First-principles data

r2SCAN gives the complex formed by substitutional molybdenum on the tungsten site and interstitial hydrogen in 2H-WS₂ (space group P6₃/mmc, #194) (2H polytype, at the measured lattice, charge +1, Cs symmetry, local vibrational mode: the 4th highest of 5, mostly of atoms other than the defect's H, in a phonon gap) (remark: its lab check passed, but had no case like this) a harmonic wavenumber of 209 cm-1.

r2SCAN gives cleavage along the (101) plane of monoclinic HfO₂ (space group P2₁/c, #14) (baddeleyite structure, axes a < b < c, β = 100°, cut between atomic planes 1.10 Å apart, with O outermost on both sides) a rigid separation energy (at a rigid opening of 1.05 Å) of 3.247 J/m², a rigid separation energy (at a rigid opening of 1.4 Å) of 4.058 J/m², a rigid separation energy (at a rigid opening of 1.9 Å) of 4.769 J/m², a rigid separation energy (at a rigid opening of 2.6 Å) of 5.235 J/m², a rigid separation energy (at a rigid opening of 3.6 Å) of 5.452 J/m² and a rigid separation energy (rigidly separated, far apart) of 5.521 J/m².